Computed values

- trigonal Cd$_4$SeTe$_3$ in P3m1, No. 156: HSE12 cell volume per atom 33.6 A^3/atom
- Ag2HgSiSe4 in Pmn21: PBEsol cell volume per atom 25.1 A^3/atom
- C4H3OsO4P in Cc: HSE06+D3 cell volume per atom 14.9 A^3/atom
- trigonal Zr$_2$Sn$_3$SSe$_9$ in P3m1, No. 156, uniaxial strain ε = -1.5% along [11$\bar{2}$0]: PET-MAD-S 1.6+D3(BJ) (machine-learned potential) cell volume per atom 25.5 A^3/atom